{"formula": "an N vacancy with added H near the interface of Si3N4 on Si(001)", "case": "3.7 Å into the amorphous Si3N4 from interface 1", "xc": "HSE06", "remark": "one site in one model; the passivant doesn't stay bonded at the defect; its depth differs with its charge; this method missed its lab check", "Fermi-contact term A_iso for Si-29, atom of highest spin density, q = +1 [MHz]": -386.8}
{"formula": "Si vacancy near the heterointerface of Si0.5Ge0.5 coherently grown on Si(001)", "case": "Δz = 4.8 Å into Si from interface 1, site with coordination 4 (all Si)", "xc": "HSE06", "remark": "one site in one model; this method missed its lab check", "Fermi-contact term A_iso for Si-29, atom of highest spin density, q = +1 [MHz]": -343.8}
{"formula": "a Ge vacancy near the interface of SiO2 on Si0.5Ge0.5(001) strained to Si", "case": "9.1 Å into the Si0.5Ge0.5 from interface 2, at a site bonded to 2 Ge + 2 Si", "xc": "HSE06", "remark": "one site in one model; this method missed its lab check", "Fermi-contact term A_iso for Si-29, atom of highest spin density, q = -1 [MHz]": -469.4}
{"formula": "germanium vacancy (V_Ge) near the interface of SiO2 with (001)-oriented Si0.75Ge0.25 biaxially strained to match silicon", "case": "4.7 Å into Si0.75Ge0.25 from interface no. 2, site having 1 Ge and 3 Si atoms as bonding partners", "xc": "HSE06", "remark": "one site in one model; the defect moves or rebonds away from this site; this method missed its lab check", "Fermi-contact term A_iso for Si-29, atom of highest spin density, q = -1 [MHz]": -286.7}